First-principles data

| Crystal | Symmetry | System | Method | Remark | Result |
|---|---|---|---|---|---|
| MgHf2Ni4Al | P-3m1 | +1% biaxial strain in the (10-10) plane | mBEEF | - | DOS within ~0.2 eV of E$_F$ 0.594 states/eV per atom |
| hexagonal Hf$_4$N$_2$AsS | P-6m2 | - | DFT (LDA) | - | DOS within ~0.2 eV of E$_F$ 0.345 states/eV per atom |
| cubic Mn$_3$MoTe$_4$ | P-43m | - | DFT-PBEsol | doubtful | DOS within ~0.2 eV of E$_F$ 0.993 states/eV per atom; near-E$_F$ spin polarization 5.25 %; highest spin moment of any atom 3.378 Bohr magnetons |
| WRhNi2 | I4/mmm | -1.5% biaxial strain in the (100) plane | DFT-r2SCAN | doubtful: the average over energy may be far from the value at the Fermi level itself, and can even change the other way | DOS within ~0.2 eV of E$_F$ 0.663 states/eV per atom |